First-principles data

Calculations on BiOsO4 [P21/c, No. 14] with HSE yield a magnetic moment of 0.00 Bohr magnetons per atom.
With r²SCAN, we obtain for CaHfO [Cm, No. 8] a magnetic moment of 0.00 Bohr magnetons per atom.
Calculations on CrHfTiO7 [Pbcm, No. 57] with r²SCAN+rVV10 yield a magnetic moment of 0.00 Bohr magnetons per atom.
Calculations on Eu3Hf3Sb4 [P-31m, No. 162] with r²SCAN (remark: the magnetic order is undecided) yield a magnetic moment of 0.66 Bohr magnetons per atom.
Calculations on NbVO5 [P42/m, No. 84] with r²SCAN yield a magnetic moment of 0.00 Bohr magnetons per atom.
Calculations on Co2Ni3In [P-3m1] with r²SCAN (remark: the magnetic order is undecided) yield a magnetic moment of 0.85 Bohr magnetons per atom.
With r²SCAN, we obtain for TiV2C [P4/nmm, No. 129] a magnetic moment of 0.00 Bohr magnetons per atom.
Calculations on MgCdAs8 [P-1] with r²SCAN+rVV10 yield a magnetic moment of 0.00 Bohr magnetons per atom.
With r²SCAN+U, we obtain for TiVO3 [R3c] a magnetic moment of 0.00 Bohr magnetons per atom.
With r²SCAN+U, we obtain for AlVO2(BO3) [Cc, No. 9] (remark: the magnetic order is undecided) a magnetic moment of 0.12 Bohr magnetons per atom.
With r²SCAN+rVV10, we obtain for Bi (elemental bismuth) [I-43d, No. 220] a magnetic moment of 0.00 Bohr magnetons per atom.
With r²SCAN, we obtain for HfCrSn2 [Pmmm, No. 47] a magnetic moment of 0.00 Bohr magnetons per atom.
With r²SCAN, we obtain for Ti3Ta2NbMn6Ge5Si [Amm2, No. 38] a magnetic moment of 0.91 Bohr magnetons per atom.
With r²SCAN, we obtain for InWO4 [C2/m, No. 12] a magnetic moment of 0.00 Bohr magnetons per atom.
With r²SCAN+rVV10, we obtain for Mn5CoP5 [Cmc21, No. 36] (remark: the magnetic order is undecided) a magnetic moment of 0.00 Bohr magnetons per atom.
With SCAN, we obtain for LiOH (anhydrous lithium hydroxide) [P4/nmm, No. 129] a magnetic moment of 0.00 Bohr magnetons per atom.
With HSE06+D3, we obtain for Tl2In2Se3 [P-62m, No. 189] a magnetic moment of 0.00 Bohr magnetons per atom.
With r²SCAN, we obtain for Cu2TiO4 [P21/c] a magnetic moment of 0.00 Bohr magnetons per atom.
Calculations on TeO3 (tellurium(VI) oxide) [C2/c, No. 15] with r²SCAN yield a magnetic moment of 0.00 Bohr magnetons per atom.
With r²SCAN, we obtain for Mo2Mn4Zn3Al2B2 [Cmmm, No. 65] a magnetic moment of 0.00 Bohr magnetons per atom.
With r²SCAN, we obtain for SrNb2 [Cmcm, No. 63] a magnetic moment of 0.00 Bohr magnetons per atom.
Calculations on Ba2SiP4 [I-42d] with r²SCAN yield a magnetic moment of 0.00 Bohr magnetons per atom.
With r²SCAN, we obtain for PaNiAg4 [C2, No. 5] (remark: the magnetic order is undecided) a magnetic moment of 0.01 Bohr magnetons per atom.
Calculations on Zn3CoTe5 [P3, No. 143] with r²SCAN+rVV10 yield a magnetic moment of 0.00 Bohr magnetons per atom.